compound, symmetry, functional, remark, V/N [Å3/atom]
ordered GeS0.5Te0.5, No. 8, PET-MAD-S 1.6 (machine-learned potential), doubtful: it relaxed to a cell whose proportions differ from the given one's by over 8%, 24.9